{"formula": "bare W(110)", "case": "surface W atom (bonded to 10 W, and to C of the adsorbate; level with the adsorbate-free surface's top heavy atom) beside the adsorbed product of the step AlMe2(OiPr) → AlMe(OiPr)* + Me*, coverage 0.88 per nm²", "xc": "r²SCAN ΔSCF on r²SCAN+rVV10 geometries", "remark": "its lab check passed, but had no case like this; the product may have lower forms", "core-level W 4f7/2 binding energy (from the Fermi level, calibrated to one measured line) [eV]": 31.16, "core-level W 4f7/2 binding-energy shift (relative to the substrate's own line) [eV]": -0.23, "initial-state part of the W 4f7/2 shift (relative to the substrate's own line) [eV]": -0.11, "final-state (screening) part of the W 4f7/2 shift (relative to the substrate's own line) [eV]": -0.12}